Calculated properties

r²SCAN+rVV10 gives a Zr atom (bonded to 4 Cl, and to 2 O of the surface) of intact adsorbed ZrCl4 on bare amorphous InGaZnO4 (coverage 0.86 per nm²) (remark: one small patch, and a learned potential made the glass) a shortest bond length Zr-Cl of 2.35 Å, a longest bond length Zr-Cl of 2.62 Å, a shortest bond length Zr-O (to the surface) of 2.01 Å, a longest bond length Zr-O (to the surface) of 2.25 Å and a height above the adsorbate-free surface's top heavy atom of 0.5 Å.